Relaxed structures from a DFT study of N on C's site at the C core of the 90° Shockley partial in SiC (F-43m)

They can include metastable forms and reference structures, such as a clean host or a free molecule. Learned potentials proposed many of the starting structures, and made any amorphous part.

The defect in the dipole's cell (C287NSi288, net moment 1 μB), relaxed in r2SCAN:
576
Lattice="15.0888 -15.1411 0.0158 16.9147 15.1411 -0.0209 0 0 12.3218" pbc="T T T"
Si 17.457 -12.285 0.011
C 12.053 -10.416 0.009
Si 13.836 -9.778 0.009
C 8.443 -7.882 0.016
C 13.823 -7.884 0.006
Si 15.607 -7.254 0.006
C 15.646 -5.365 0.005
C 20.925 -5.381 0.007
Si 22.692 -4.789 0.029
Si 6.603 -4.695 0.011
Si 17.43 -4.734 0.004
C 22.754 -2.902 0.01
C 27.836 -2.918 0.004
C 6.526 -2.803 0.006
Si 2.874 -2.196 0.011
Si 14.036 -2.198 0.002
C 2.614 -0.308 0.032
C 14.297 -0.314 0.003
Si 0.81 0.321 0.004
Si 6.051 0.361 0.016
C 16.281 2.212 -0.002
C 27.265 2.156 0.003
Si 18.08 2.843 -0.005
Si 29.043 2.83 -0.008
Si 12.827 2.897 0
C 18.156 4.734 0.001
C 23.551 4.68 0.027
C 12.868 4.765 0.006
Si 25.352 5.332 0.004
Si 14.632 5.376 0.003
Si 19.951 5.354 0.004
C 9.337 7.25 -0.006
C 14.636 7.255 0.006
C 19.968 7.253 0.002
Si 11.105 7.85 0.019
Si 16.402 7.886 0
Si 21.758 7.888 0.006
C 11.079 9.715 0.047
C 16.362 9.774 -0.004
C 21.732 9.79 -0.004
Si 12.828 10.353 0.005
Si 18.128 10.408 -0.007
C 18.028 12.298 -0.016
Si 10.916 0.499 0.138
Si 23.542 2.755 0.063
Si 24.523 -2.32 0.176
C 25.055 -0.5 0.603
Si 8.816 0.504 1.166
C 26.589 -0.495 1.314
C 9.412 -2.732 1.449
C 13.05 -12.936 1.545
Si 14.813 -12.295 1.549
C 14.737 -10.407 1.548
C 20.03 -10.367 1.53
Si 16.504 -9.772 1.547
C 11.13 -7.887 1.546
C 16.49 -7.886 1.545
C 21.774 -7.881 1.538
Si 12.93 -7.253 1.548
Si 18.258 -7.251 1.544
C 12.968 -5.353 1.547
C 18.291 -5.37 1.543
C 7.551 -5.297 1.547
Si 20.06 -4.754 1.549
Si 9.37 -4.661 1.508
Si 14.772 -4.729 1.545
C 20.151 -2.87 1.538
C 14.884 -2.838 1.546
Si 11.342 -2.151 1.526
Si 16.699 -2.204 1.539
C 22.174 -0.384 1.488
C 16.94 -0.319 1.525
Si 18.76 0.312 1.499
Si 30.172 0.312 1.51
C 3.26 2.228 1.533
C 13.65 2.22 1.541
C 18.964 2.199 1.527
C 8.449 2.32 1.465
Si 15.428 2.849 1.541
Si 20.794 2.804 1.533
Si 4.982 2.903 1.516
Si 10.201 2.947 1.524
C 15.497 4.737 1.543
C 20.85 4.708 1.541
C 26.244 4.666 1.538
C 10.218 4.799 1.537
Si 6.695 5.401 1.508
Si 11.99 5.38 1.544
Si 17.277 5.367 1.541
C 17.291 7.259 1.541
C 22.669 7.252 1.548
Si 13.748 7.871 1.547
Si 19.073 7.89 1.54
C 13.711 9.75 1.548
C 19.041 9.787 1.536
Si 15.462 10.394 1.536
Si 20.822 10.43 1.535
C 15.366 12.28 1.522
Si 17.107 12.929 1.523
C 16.885 14.82 1.518
Si 11.131 -9.802 1.551
Si 23.543 -7.294 1.551
Si 7.546 -7.23 1.558
C 23.54 -5.444 1.558
Si 25.29 -4.839 1.626
C 3.824 -2.813 1.555
Si 21.918 -2.269 1.553
Si 26.964 -2.329 1.555
Si 5.611 -2.144 1.568
C 5.335 -0.256 1.613
C 11.76 -0.298 1.59
Si 3.48 0.343 1.563
Si 13.505 0.327 1.56
Si 26.269 2.73 1.551
Si 22.656 5.329 1.566
C 11.987 7.245 1.557
C 25.26 -2.996 1.715
C 24.383 2.107 1.655
Si 23.919 0.236 1.867
C 9.094 -0.275 2.893
Si 8.604 -2.104 3.021
C 29.276 -0.337 3.01
Si 21.338 0.27 3.019
Si 27.402 0.267 2.963
Si 7.578 2.947 3.014
C 7.579 4.803 3.042
C 15.713 -12.927 3.088
Si 17.464 -12.287 3.092
C 12.05 -10.423 3.088
C 17.394 -10.403 3.087
Si 13.834 -9.782 3.087
Si 19.147 -9.761 3.081
C 8.443 -7.884 3.096
C 13.823 -7.888 3.086
C 19.13 -7.888 3.083
Si 15.606 -7.256 3.085
Si 20.891 -7.274 3.08
Si 10.238 -7.229 3.084
C 15.645 -5.367 3.084
C 20.901 -5.416 3.085
C 10.259 -5.303 3.071
Si 22.664 -4.846 3.092
Si 12.083 -4.704 3.087
Si 17.428 -4.734 3.083
Si 6.654 -4.637 3.093
C 22.676 -3.019 3.088
C 27.845 -2.904 3.102
C 12.169 -2.806 3.096
C 17.538 -2.849 3.08
C 6.646 -2.669 3.091
Si 2.866 -2.199 3.088
Si 14.03 -2.192 3.09
Si 19.322 -2.222 3.077
C 2.622 -0.307 3.087
C 14.302 -0.31 3.111
C 19.549 -0.336 3.056
Si 0.821 0.322 3.07
Si 10.868 0.348 3.091
Si 16.107 0.321 3.086
C 11.016 2.241 3.06
C 16.289 2.211 3.078
C 21.661 2.155 3.096
C 27.242 2.163 3.064
C 5.822 2.352 3.068
Si 18.089 2.84 3.073
Si 29.032 2.82 3.06
Si 12.792 2.854 3.076
C 12.847 4.737 3.084
C 18.162 4.734 3.078
C 23.548 4.682 3.127
Si 25.353 5.33 3.086
Si 9.342 5.399 3.074
Si 14.62 5.362 3.082
Si 19.959 5.356 3.082
C 14.628 7.245 3.085
C 9.336 7.255 3.083
C 19.979 7.263 3.08
Si 11.106 7.846 3.103
Si 16.397 7.881 3.081
Si 21.773 7.905 3.084
C 11.088 9.7 3.13
C 16.358 9.77 3.077
C 21.763 9.829 3.075
Si 12.826 10.357 3.095
Si 18.124 10.406 3.074
C 18.022 12.295 3.064
Si 14.463 12.916 3.056
Si 6.015 0.501 3.215
Si 23.532 2.761 3.184
Si 24.355 -2.345 3.267
C 23.847 -0.514 3.729
Si 8.108 0.51 4.25
C 22.308 -0.504 4.404
C 26.733 -0.381 4.547
C 8.438 2.322 4.55
C 13.037 -12.94 4.622
Si 14.808 -12.301 4.627
C 14.734 -10.411 4.628
C 20.028 -10.363 4.63
Si 11.15 -9.779 4.629
Si 16.502 -9.774 4.627
C 11.14 -7.874 4.623
C 16.487 -7.888 4.626
C 21.776 -7.879 4.621
Si 18.255 -7.255 4.622
Si 23.543 -7.284 4.637
Si 7.545 -7.231 4.636
Si 12.935 -7.248 4.625
C 12.973 -5.353 4.622
C 18.286 -5.376 4.624
C 23.541 -5.426 4.646
C 7.551 -5.301 4.632
Si 20.054 -4.766 4.62
Si 9.367 -4.663 4.622
Si 14.776 -4.73 4.625
C 20.136 -2.893 4.622
C 3.806 -2.832 4.623
C 14.891 -2.843 4.625
C 9.404 -2.734 4.619
Si 21.9 -2.326 4.608
Si 26.958 -2.271 4.631
Si 16.702 -2.204 4.622
Si 5.576 -2.145 4.628
C 16.944 -0.32 4.622
Si 3.418 0.334 4.646
Si 13.44 0.339 4.646
Si 18.742 0.315 4.603
Si 30.152 0.309 4.57
C 3.253 2.229 4.622
C 13.639 2.222 4.62
C 18.953 2.204 4.617
Si 15.426 2.845 4.617
Si 20.776 2.818 4.621
Si 26.339 2.81 4.636
Si 4.978 2.909 4.62
Si 10.195 2.902 4.599
C 15.495 4.735 4.621
C 20.843 4.718 4.628
C 26.28 4.712 4.621
C 10.214 4.771 4.61
Si 22.649 5.341 4.648
Si 6.697 5.4 4.593
Si 11.984 5.37 4.627
Si 17.277 5.364 4.619
C 11.985 7.238 4.639
C 17.29 7.255 4.619
C 22.666 7.259 4.63
Si 13.748 7.866 4.627
Si 19.071 7.885 4.619
C 13.713 9.742 4.629
C 19.037 9.78 4.613
Si 15.462 10.395 4.616
Si 20.816 10.421 4.613
C 15.364 12.285 4.603
Si 17.108 12.931 4.602
C 16.887 14.823 4.584
Si 25.299 -4.827 4.684
C 25.274 -2.974 4.741
Si 11.299 -2.154 4.651
C 5.163 -0.282 4.682
C 11.578 -0.268 4.694
C 24.557 2.142 4.74
Si 24.99 0.265 4.947
C 7.826 -0.282 5.961
Si 21.511 0.257 6.046
Si 8.322 -2.137 6.093
C 19.64 -0.339 6.105
C 29.358 -0.34 6.126
Si 27.568 0.265 6.08
C 21.693 2.152 6.141
C 5.874 2.258 6.145
Si 7.588 2.934 6.102
C 7.578 4.793 6.129
Si 9.343 5.39 6.15
C 18.028 12.298 6.146
Si 14.466 12.907 6.145
C 15.708 -12.927 6.17
Si 17.457 -12.285 6.172
C 12.054 -10.415 6.171
C 17.394 -10.398 6.168
Si 13.836 -9.777 6.17
Si 19.146 -9.743 6.162
C 8.444 -7.881 6.177
C 13.823 -7.884 6.167
C 19.135 -7.869 6.163
Si 15.607 -7.254 6.167
Si 20.901 -7.256 6.16
Si 10.242 -7.239 6.164
C 15.646 -5.364 6.167
C 20.924 -5.38 6.166
C 10.273 -5.328 6.151
Si 22.692 -4.789 6.177
Si 6.603 -4.694 6.172
Si 12.092 -4.714 6.162
Si 17.43 -4.734 6.164
C 22.754 -2.903 6.197
C 27.835 -2.917 6.173
C 6.526 -2.803 6.167
C 12.198 -2.824 6.161
C 17.547 -2.846 6.167
Si 2.874 -2.196 6.172
Si 14.036 -2.198 6.163
Si 19.339 -2.216 6.152
C 2.614 -0.308 6.193
C 14.297 -0.314 6.164
Si 0.81 0.321 6.165
Si 16.095 0.323 6.151
Si 6.051 0.361 6.177
C 16.281 2.212 6.159
C 27.267 2.157 6.165
C 11.072 2.347 6.154
Si 18.081 2.843 6.155
Si 23.543 2.758 6.224
Si 29.044 2.831 6.154
Si 12.827 2.897 6.16
C 18.156 4.734 6.161
C 23.551 4.682 6.189
C 12.868 4.765 6.166
Si 25.352 5.333 6.165
Si 14.632 5.376 6.163
Si 19.952 5.354 6.165
C 9.336 7.251 6.162
C 14.636 7.255 6.167
C 19.968 7.253 6.163
Si 11.104 7.851 6.182
Si 16.402 7.886 6.16
Si 21.758 7.888 6.167
C 11.077 9.718 6.211
C 16.362 9.774 6.156
C 21.732 9.79 6.157
Si 12.827 10.354 6.168
Si 18.128 10.408 6.153
Si 24.522 -2.316 6.325
Si 10.916 0.499 6.299
C 25.056 -0.5 6.761
Si 8.816 0.504 7.327
C 26.588 -0.494 7.476
C 9.411 -2.733 7.61
C 8.449 2.32 7.627
C 13.052 -12.936 7.707
Si 14.814 -12.295 7.711
C 14.738 -10.406 7.709
C 20.031 -10.364 7.691
Si 11.132 -9.802 7.712
Si 16.505 -9.77 7.708
C 11.13 -7.887 7.707
C 16.492 -7.884 7.707
C 21.775 -7.876 7.699
Si 12.93 -7.253 7.709
Si 23.542 -7.289 7.715
Si 7.546 -7.23 7.719
Si 18.26 -7.25 7.704
C 12.968 -5.353 7.708
C 18.294 -5.367 7.706
C 23.534 -5.421 7.729
C 7.551 -5.297 7.708
Si 20.062 -4.755 7.702
Si 9.369 -4.661 7.669
Si 14.772 -4.729 7.707
C 20.168 -2.87 7.716
C 3.824 -2.813 7.716
C 14.882 -2.838 7.709
Si 21.912 -2.258 7.69
Si 26.958 -2.326 7.72
Si 11.341 -2.151 7.687
Si 16.695 -2.202 7.701
Si 5.611 -2.144 7.729
C 22.178 -0.395 7.66
C 16.939 -0.318 7.687
Si 3.481 0.343 7.724
Si 13.504 0.328 7.72
Si 18.757 0.315 7.657
Si 30.173 0.312 7.671
C 3.26 2.23 7.694
C 13.65 2.22 7.702
C 18.963 2.201 7.689
Si 26.271 2.731 7.712
Si 15.428 2.849 7.701
Si 20.792 2.805 7.694
Si 4.982 2.905 7.677
Si 10.202 2.947 7.686
C 15.497 4.737 7.703
C 20.849 4.709 7.704
C 26.244 4.666 7.699
C 10.219 4.798 7.699
Si 22.655 5.33 7.727
Si 6.696 5.403 7.668
Si 11.991 5.379 7.705
Si 17.277 5.367 7.701
C 11.989 7.244 7.718
C 17.292 7.259 7.701
C 22.668 7.252 7.71
Si 13.75 7.87 7.708
Si 19.073 7.89 7.701
C 13.713 9.749 7.709
C 19.041 9.787 7.696
Si 15.464 10.394 7.697
Si 20.822 10.431 7.696
C 15.367 12.28 7.685
Si 17.108 12.93 7.684
C 16.885 14.821 7.679
Si 25.295 -4.839 7.788
C 5.336 -0.256 7.774
C 11.759 -0.298 7.75
C 24.383 2.106 7.817
C 25.236 -2.991 7.886
Si 23.925 0.239 8.022
C 9.094 -0.276 9.054
Si 27.403 0.267 9.124
C 15.715 -12.926 9.249
C 12.05 -10.423 9.249
C 17.396 -10.399 9.248
Si 13.834 -9.781 9.248
Si 19.151 -9.757 9.242
C 13.823 -7.888 9.247
C 19.135 -7.879 9.244
Si 15.607 -7.255 9.246
Si 20.898 -7.27 9.241
Si 10.238 -7.23 9.245
C 15.647 -5.367 9.245
C 20.913 -5.393 9.247
C 10.258 -5.303 9.232
Si 12.082 -4.704 9.247
Si 17.429 -4.733 9.244
C 17.539 -2.848 9.241
Si 2.867 -2.198 9.249
Si 19.316 -2.216 9.239
Si 8.603 -2.104 9.182
C 2.622 -0.307 9.248
C 19.545 -0.334 9.217
C 29.275 -0.337 9.171
Si 0.822 0.323 9.231
Si 16.105 0.323 9.247
Si 21.33 0.274 9.177
C 11.016 2.24 9.221
C 16.288 2.212 9.239
C 27.243 2.162 9.225
C 5.822 2.353 9.229
Si 18.087 2.842 9.234
Si 29.033 2.821 9.221
Si 7.579 2.948 9.175
Si 12.793 2.853 9.237
C 12.848 4.736 9.244
C 18.161 4.736 9.239
C 7.579 4.805 9.203
Si 25.352 5.329 9.247
Si 9.342 5.4 9.234
Si 14.621 5.361 9.243
Si 19.958 5.358 9.243
C 14.63 7.244 9.246
C 9.337 7.259 9.243
C 19.978 7.264 9.24
Si 16.398 7.881 9.241
Si 21.773 7.905 9.245
C 16.36 9.77 9.237
C 21.763 9.829 9.236
Si 18.125 10.406 9.234
C 18.024 12.295 9.225
Si 14.463 12.916 9.216
Si 17.465 -12.285 9.253
C 8.443 -7.884 9.257
Si 22.668 -4.854 9.257
Si 6.654 -4.637 9.254
N 22.686 -3.015 9.261
C 27.842 -2.905 9.262
C 12.167 -2.806 9.257
C 6.646 -2.669 9.252
Si 14.027 -2.191 9.251
C 14.3 -0.309 9.272
Si 10.868 0.347 9.252
C 21.66 2.153 9.256
Si 23.53 2.76 9.345
C 23.547 4.68 9.289
Si 11.11 7.844 9.263
C 11.09 9.7 9.29
Si 12.83 10.356 9.255
Si 24.369 -2.338 9.429
Si 6.015 0.501 9.376
C 23.841 -0.537 9.883
Si 8.108 0.51 10.411
C 22.304 -0.524 10.544
C 26.729 -0.384 10.706
Si 30.153 0.31 10.731
C 8.438 2.323 10.71
C 16.887 14.824 10.744
C 13.037 -12.939 10.782
Si 14.809 -12.3 10.788
C 14.734 -10.41 10.789
C 20.029 -10.361 10.791
Si 11.149 -9.781 10.79
Si 16.503 -9.773 10.788
C 11.14 -7.875 10.784
C 16.488 -7.887 10.787
C 21.777 -7.874 10.782
Si 18.256 -7.254 10.785
Si 23.543 -7.281 10.795
Si 7.545 -7.231 10.797
Si 12.935 -7.248 10.785
C 12.972 -5.353 10.783
C 18.288 -5.375 10.784
C 23.539 -5.407 10.799
C 7.551 -5.301 10.793
Si 20.055 -4.769 10.79
Si 25.307 -4.831 10.845
Si 9.367 -4.663 10.783
Si 14.775 -4.73 10.785
C 20.153 -2.896 10.768
C 3.807 -2.831 10.784
C 14.889 -2.843 10.785
C 9.404 -2.735 10.78
Si 21.896 -2.319 10.792
Si 26.957 -2.272 10.789
Si 11.298 -2.154 10.812
Si 16.697 -2.203 10.781
Si 5.576 -2.145 10.789
C 5.163 -0.282 10.842
C 16.942 -0.319 10.782
Si 3.419 0.335 10.807
Si 13.44 0.339 10.808
Si 18.737 0.318 10.765
C 3.254 2.23 10.783
C 13.639 2.222 10.782
C 18.951 2.206 10.777
Si 15.425 2.845 10.778
Si 20.773 2.82 10.781
Si 26.337 2.806 10.796
Si 4.978 2.91 10.781
Si 10.196 2.901 10.759
C 15.495 4.735 10.782
C 20.842 4.719 10.787
C 26.278 4.708 10.782
C 10.215 4.77 10.769
Si 22.648 5.341 10.809
Si 6.698 5.401 10.755
Si 11.986 5.368 10.787
Si 17.277 5.364 10.78
C 11.987 7.236 10.799
C 17.29 7.256 10.781
C 22.666 7.258 10.791
Si 13.75 7.865 10.788
Si 19.071 7.885 10.781
C 13.715 9.741 10.788
C 19.037 9.78 10.774
Si 15.463 10.395 10.776
Si 20.816 10.421 10.774
C 15.366 12.285 10.762
Si 17.109 12.931 10.762
C 25.261 -2.978 10.894
C 11.578 -0.268 10.855
C 24.552 2.131 10.896
Si 24.987 0.254 11.112
C 7.826 -0.282 12.122
Si 21.503 0.26 12.217
Si 27.566 0.264 12.242
C 15.708 -12.928 12.331
C 17.394 -10.398 12.329
Si 19.146 -9.743 12.324
C 19.135 -7.869 12.325
Si 20.902 -7.256 12.325
Si 10.242 -7.24 12.325
C 10.273 -5.329 12.312
Si 12.092 -4.715 12.323
C 12.198 -2.824 12.322
C 17.546 -2.846 12.318
Si 19.338 -2.218 12.314
Si 8.322 -2.137 12.254
C 19.637 -0.34 12.261
C 29.357 -0.341 12.285
Si 16.095 0.323 12.313
C 21.691 2.153 12.294
C 5.874 2.258 12.305
C 11.072 2.347 12.314
Si 7.588 2.934 12.263
C 7.578 4.793 12.288
Si 9.343 5.389 12.307
Si 14.467 12.907 12.302
